[r2SCAN] Bi2CaO6 [P-31m]: net magnetization = 0.0 Bohr magnetons per atom
[r2SCAN] MnCoNaRbSe3 [P-1]: E_f = -1.0 eV atom⁻¹
[r2SCAN+rVV10] MgGe2Bi2 [P1]: theoretical band gap = 0.0 eV
[r2SCAN+rVV10] B5AsN4 [P2_1]: net magnetization = 0.0 Bohr magnetons per atom
[r2SCAN] ZnPd5CoS2 [I-4m2]: E_f = -0.3 eV atom⁻¹
[r2SCAN] CsPO3 [P2_1/c]: density ρ = 3.77 g/cm³, E_compound − E_competing phases = 18 meV per atom, atomisation energy per atom = 4.95 eV atom⁻¹
[r2SCAN+rVV10] wurtz-kesterite ZnAg2SiS4: net magnetization = 0.0 Bohr magnetons per atom
[r2SCAN] Pb2Os5Na3 [P-3m1]: average volume per atom = 22 Å³ per atom
[r2SCAN] Mo2GaO6 [P4_2/mnm]: bulk modulus B_0 = 257 GPa
[r2SCAN+rVV10] BiTa2S7 [P21/m]: density ρ = 5.98 g/cm³, E_compound − E_competing phases = 78 meV per atom, atomisation energy per atom = 4.87 eV atom⁻¹, electronic density of states at the Fermi level N(E_F) = 0.21 per eV per atom
[r2SCAN] GaGe14As [F-43m]: E_f = 0.0 eV atom⁻¹
[r2SCAN] Zn2O [P-4m2]: average volume per atom = 13 Å³ per atom
[r2SCAN+rVV10] Zn2GaO6N [P2_1/c]: density ρ = 4.52 g/cm³, E_compound − E_competing phases = 57 meV per atom, atomisation energy per atom = 4.12 eV atom⁻¹
[r2SCAN] Ba2PI [R-3m]: E_f = -1.7 eV atom⁻¹
[r2SCAN+rVV10] GaAt3 [C2/m]: theoretical E_g (direct) = 1.85 eV
[HSE06] LiSr3OsO6 [R-3c]: theoretical E_g (direct) = 2.76 eV